Calculated properties

| Compound | Space group | System | Method | Remark | Result |
|---|---|---|---|---|---|
| corundum (alumina) | - | interstitial hydrogen atom, ground-state structure at each charge state q | DD-r2SCAN | not checked against measurements | lowest principal value of the force dipole tensor at defect charge q = +1, Fermi level at the top of the valence band (positive when it dilates the crystal) -0.9 eV; middle of the three eigenvalues of the elastic dipole P, charge state q = +1, Fermi level pinned at the VBM, P > 0 for expansion 3.5 eV; largest principal value of the elastic dipole tensor in charge state +1 with the Fermi level at the VBM (positive for lattice expansion) 12.2 eV |
| baddeleyite-type hafnium oxide | - | palladium-on-hafnium substitution, ground-state structure at each charge state q | HSE06 | the supercell may bias an open shell's anisotropy; not checked against measurements | lowest principal value of the force dipole tensor at defect charge q = -1, Fermi level at the top of the valence band (positive when it dilates the crystal) -2.1 eV; middle of the three eigenvalues of the elastic dipole P, charge state q = -1, Fermi level pinned at the VBM, P > 0 for expansion 3.5 eV; largest principal value of the elastic dipole tensor in charge state -1 with the Fermi level at the VBM (positive for lattice expansion) 7.4 eV |
| wurtzite GaN | P63mc | vacancy of Ga, in its lowest form at each charge | r2SCAN | the spin is unsure; not checked against measurements | lowest eigenvalue of the elastic dipole tensor in charge state 0 (positive for lattice expansion) 3.1 eV; intermediate eigenvalue of the elastic dipole tensor in charge state 0 (positive for lattice expansion) 3.1 eV; maximum eigenvalue of the elastic dipole tensor Pij for q = 0 (positive = expansive) 3.2 eV |
| wurtzite AlN | P63mc | Li on Al's site next to O on N's site, in its lowest form at each charge | r2SCAN | the spin is unsure; not checked against measurements | lowest principal value of the force dipole tensor at defect charge q = +1, Fermi level at the top of the valence band (positive when it dilates the crystal) -1.8 eV; middle of the three eigenvalues of the elastic dipole P, charge state q = +1, Fermi level pinned at the VBM, P > 0 for expansion 2.9 eV; largest principal value of the elastic dipole tensor in charge state +1 with the Fermi level at the VBM (positive for lattice expansion) 7.1 eV |
| 4H-silicon carbide | - | complex formed by an interstitial hydrogen atom and a carbon-on-silicon antisite, ground-state structure at each charge state q | HSE06 | not checked against measurements | lowest principal value of the force dipole tensor at defect charge q = +1, Fermi level at the top of the valence band (positive when it dilates the crystal) -15.9 eV; middle of the three eigenvalues of the elastic dipole P, charge state q = +1, Fermi level pinned at the VBM, P > 0 for expansion -9.7 eV; largest principal value of the elastic dipole tensor in charge state +1 with the Fermi level at the VBM (positive for lattice expansion) 9.8 eV |
| C54 titanium disilicide | Fddd | silver-on-titanium substitution | r2SCAN | not checked against measurements | minimum principal component of the elastic dipole tensor (positive = expansive) 0.9 eV; median of the three elastic dipole tensor eigenvalues (positive when the crystal tends to expand) 5.5 eV; maximum eigenvalue of the elastic dipole tensor Pij (positive = expansive) 6.2 eV |
| beta-gallium oxide | C2/m | complex formed by an interstitial hydrogen atom and a nitrogen-on-oxygen substitution, ground-state structure at each charge state q | DD-r2SCAN | the pair may not be bound; the supercell may bias an open shell's anisotropy; not checked against measurements | lowest principal value of the force dipole tensor at defect charge q = +3, Fermi level at the top of the valence band (positive when it dilates the crystal) -0.8 eV; middle of the three eigenvalues of the elastic dipole P, charge state q = +3, Fermi level pinned at the VBM, P > 0 for expansion 13.6 eV; largest principal value of the elastic dipole tensor in charge state +3 with the Fermi level at the VBM (positive for lattice expansion) 17.9 eV |
| α-quartz SiO2 | P3221 | Se on O's site, in its lowest form at each charge | HSE06 | not checked against measurements | lowest eigenvalue of the elastic dipole tensor in charge state 0 (positive for lattice expansion) 1.7 eV; intermediate eigenvalue of the elastic dipole tensor in charge state 0 (positive for lattice expansion) 4.4 eV; maximum eigenvalue of the elastic dipole tensor Pij for q = 0 (positive = expansive) 12.0 eV |
| HfSiO4 | I41/amd | interstitial La, in the lowest form on its migration path | HSE06 | not checked against measurements | lowest principal value of the force dipole tensor at defect charge q = +3, Fermi level at the top of the valence band (positive when it dilates the crystal) 28.8 eV; middle of the three eigenvalues of the elastic dipole P, charge state q = +3, Fermi level pinned at the VBM, P > 0 for expansion 29.8 eV; largest principal value of the elastic dipole tensor in charge state +3 with the Fermi level at the VBM (positive for lattice expansion) 50.5 eV |
| diamond cubic silicon | Fd3̄m | complex formed by an interstitial hydrogen atom and a substitutional gallium dopant, ground-state structure at each charge state q | r2SCAN | - | lowest eigenvalue of the elastic dipole tensor in charge state 0 (positive for lattice expansion) 5.8 eV; intermediate eigenvalue of the elastic dipole tensor in charge state 0 (positive for lattice expansion) 6.0 eV; maximum eigenvalue of the elastic dipole tensor Pij for q = 0 (positive = expansive) 8.9 eV |
| B4 zinc oxide | - | arsenic-on-zinc substitution, ground-state structure at each charge state q | r2SCAN | not checked against measurements | lowest principal value of the force dipole tensor at defect charge q = +3, Fermi level at the top of the valence band (positive when it dilates the crystal) 12.7 eV; middle of the three eigenvalues of the elastic dipole P, charge state q = +3, Fermi level pinned at the VBM, P > 0 for expansion 15.9 eV; largest principal value of the elastic dipole tensor in charge state +3 with the Fermi level at the VBM (positive for lattice expansion) 15.9 eV |
| cubic yttrium oxide | Ia3̄ | complex formed by an interstitial hydrogen atom and an interstitial hydrogen atom, ground-state structure at each charge state q | r2SCAN | not checked against measurements | lowest eigenvalue of the elastic dipole tensor in charge state 0 (positive for lattice expansion) 3.0 eV; intermediate eigenvalue of the elastic dipole tensor in charge state 0 (positive for lattice expansion) 4.2 eV; maximum eigenvalue of the elastic dipole tensor Pij for q = 0 (positive = expansive) 7.5 eV |
| zinc-blende indium phosphide | F4̄3m | silicon-on-phosphorus substitution, ground-state structure at each charge state q | r2SCAN | - | lowest eigenvalue of the elastic dipole tensor in charge state 0 (positive for lattice expansion) -1.7 eV; intermediate eigenvalue of the elastic dipole tensor in charge state 0 (positive for lattice expansion) 3.7 eV; maximum eigenvalue of the elastic dipole tensor Pij for q = 0 (positive = expansive) 3.7 eV |
| zinc-blende GaP | F-43m | P on Ga's site, in its lowest form at each charge | HSE06 | not checked against measurements | lowest eigenvalue of the elastic dipole tensor in charge state 0 (positive for lattice expansion) -4.0 eV; intermediate eigenvalue of the elastic dipole tensor in charge state 0 (positive for lattice expansion) -4.0 eV; maximum eigenvalue of the elastic dipole tensor Pij for q = 0 (positive = expansive) 5.3 eV |
| Ta | Im-3m | interstitial O, in the lowest form on its migration path | PBEsol | this method missed its lab check | minimum principal component of the elastic dipole tensor (positive = expansive) 5.6 eV; median of the three elastic dipole tensor eigenvalues (positive when the crystal tends to expand) 5.6 eV; maximum eigenvalue of the elastic dipole tensor Pij (positive = expansive) 14.3 eV |
| ordered Hf₀.₅Zr₀.₅O₂ | Pc | complex formed by a fluorine-on-oxygen substitution and a carbon-on-oxygen substitution, ordered alloy, lowest-energy configuration for each charge state | DD-r2SCAN | not checked against measurements | lowest principal value of the force dipole tensor at defect charge q = -1, Fermi level at the top of the valence band (positive when it dilates the crystal) 3.1 eV; middle of the three eigenvalues of the elastic dipole P, charge state q = -1, Fermi level pinned at the VBM, P > 0 for expansion 12.7 eV; largest principal value of the elastic dipole tensor in charge state -1 with the Fermi level at the VBM (positive for lattice expansion) 15.3 eV |
| IGZO | P2/m | complex formed by a vacancy on the oxygen sublattice and a nitrogen-on-oxygen substitution, ordered cation sublattice, most stable configuration taken separately for each charge state | r2SCAN | not checked against measurements | lowest principal value of the force dipole tensor at defect charge q = -1, Fermi level at the top of the valence band (positive when it dilates the crystal) -7.8 eV; middle of the three eigenvalues of the elastic dipole P, charge state q = -1, Fermi level pinned at the VBM, P > 0 for expansion -4.5 eV; largest principal value of the elastic dipole tensor in charge state -1 with the Fermi level at the VBM (positive for lattice expansion) -3.1 eV |
| diamond (carbon) | - | interstitial hydrogen atom, at the energy minimum of the migration path | HSE06 | the same calculation in r2SCAN missed its lab check | lowest principal value of the force dipole tensor at defect charge q = +1, Fermi level at the top of the valence band (positive when it dilates the crystal) 5.5 eV; middle of the three eigenvalues of the elastic dipole P, charge state q = +1, Fermi level pinned at the VBM, P > 0 for expansion 5.8 eV; largest principal value of the elastic dipole tensor in charge state +1 with the Fermi level at the VBM (positive for lattice expansion) 19.1 eV |
| boron nitride | F4̄3m | interstitial oxygen atom, at the energy minimum of the migration path | HSE06 | not checked against measurements | lowest eigenvalue of the elastic dipole tensor in charge state 0 (positive for lattice expansion) 15.5 eV; intermediate eigenvalue of the elastic dipole tensor in charge state 0 (positive for lattice expansion) 15.5 eV; maximum eigenvalue of the elastic dipole tensor Pij for q = 0 (positive = expansive) 44.7 eV |
| face-centered cubic iridium | - | complex formed by a monovacancy and a substitutional copper dopant, at the energy minimum of the migration path | r2SCAN | a rival form or path lies close; the same calculation in PBEsol missed its lab check | minimum principal component of the elastic dipole tensor (positive = expansive) -17.1 eV; median of the three elastic dipole tensor eigenvalues (positive when the crystal tends to expand) -15.9 eV; maximum eigenvalue of the elastic dipole tensor Pij (positive = expansive) -15.5 eV |
| zircon-type ZrSiO₄ | - | vacancy on the oxygen sublattice, ground-state structure at each charge state q | HSE06 | not checked against measurements | lowest principal value of the force dipole tensor at defect charge q = +2, Fermi level at the top of the valence band (positive when it dilates the crystal) -5.0 eV; middle of the three eigenvalues of the elastic dipole P, charge state q = +2, Fermi level pinned at the VBM, P > 0 for expansion 2.8 eV; largest principal value of the elastic dipole tensor in charge state +2 with the Fermi level at the VBM (positive for lattice expansion) 12.4 eV |
| monoclinic zirconia | - | complex formed by an interstitial hydrogen atom and a carbon-on-oxygen substitution, ground-state structure at each charge state q | r2SCAN | not checked against measurements | lowest principal value of the force dipole tensor at defect charge q = -1, Fermi level at the top of the valence band (positive when it dilates the crystal) 5.5 eV; middle of the three eigenvalues of the elastic dipole P, charge state q = -1, Fermi level pinned at the VBM, P > 0 for expansion 9.4 eV; largest principal value of the elastic dipole tensor in charge state -1 with the Fermi level at the VBM (positive for lattice expansion) 12.1 eV |
| beta-silicon nitride | - | complex formed by an interstitial hydrogen atom and an interstitial hydrogen atom, ground-state structure at each charge state q | r2SCAN | not checked against measurements | lowest eigenvalue of the elastic dipole tensor in charge state 0 (positive for lattice expansion) -0.8 eV; intermediate eigenvalue of the elastic dipole tensor in charge state 0 (positive for lattice expansion) 3.0 eV; maximum eigenvalue of the elastic dipole tensor Pij for q = 0 (positive = expansive) 3.0 eV |
| anatase (titanium dioxide) | - | interstitial magnesium atom, at the energy minimum of the migration path | HSE06 | not checked against measurements | lowest principal value of the force dipole tensor at defect charge q = +2, Fermi level at the top of the valence band (positive when it dilates the crystal) 6.0 eV; middle of the three eigenvalues of the elastic dipole P, charge state q = +2, Fermi level pinned at the VBM, P > 0 for expansion 10.1 eV; largest principal value of the elastic dipole tensor in charge state +2 with the Fermi level at the VBM (positive for lattice expansion) 17.9 eV |